α-cristobalite SiO2(101) surface with 4.9 single silanol groups per nm², band of the O-H stretch of hydrogen-bonded OH bonded to Si (one mode per cell) at the reacting site after the step O-Hf(OMe)3* → O-HfH(OMe)2* + H2C=O (earlier: Hf(OMe)4 monomer binds at O-H and loses OMe as MeOH), 1.6 nm² cell by DFT (PBEsol) (remark: not checked against measurements; another conformer than in r2SCAN+rVV10; the product may have lower forms) → IR intensity per cell with the field normal to the surface 320 km/mol
bare Ru(0001), band of the up-and-down vibration of H bonded to three Ru (mixed with the in-plane vibration of H bonded to three Ru; one mode per cell) at the reacting site before the step SiH3* → SiH2* + H* (earlier: SiH4 dissociates at its bond to H), 1.0 nm² cell by DFT (PBEsol) (remark: not checked against measurements; other bonds also changed, which the equation doesn't show) → IR intensity per cell with the field normal to the surface 0.0 km/mol
(2×1) reconstruction of clean Si(001), band of the Ge-Si stretch of SiH2 bonded to Cl and Ge (mixed with the motion of the slab's own bonds; one mode per cell) at the reacting site after the step SiH3Cl(g) → SiH2Cl* + H* (at the two atoms of one dimer (bare Si and bare Ge)), 2.4 nm² cell by rev-vdW-DF2 (remark: not checked against measurements; the product may have lower forms) → IR intensity per cell with the field normal to the surface 0.1 km/mol
β-Si3N4(0001) with surface densities of 6.0 nm⁻² for NH2 and 6.0 nm⁻² for NH, band of the antisymmetric Si-N stretch of NH bonded to two Si (one mode per cell) at the reacting site before the step N-H* + Si(nPr)Cl3 → N-Si(nPr)Cl2* + HCl, 1.5 nm² cell by DFT (PBEsol) (remark: not checked against measurements; less sure, as it couples to atoms that were held; rough, from few k-points) → IIR per cell (in-plane, x + y) 540 km/mol
hydroxylated monoclinic HfO2(-111), with 2.3 terminal OH and 2.3 bridging OH per nm², band of the skeletal bend at C bonded to two C and N (mixed with the skeletal bend at CH bonded to two C; the 2nd highest in wavenumber of 3 such; one mode per cell) at the reacting site after the step OH* + aniline → NHPh* + H2O, 1.3 nm² cell by rev-vdW-DF2 (remark: not checked against measurements; the product may have lower forms) → IR intensity per cell with the field normal to the surface 6.6 km/mol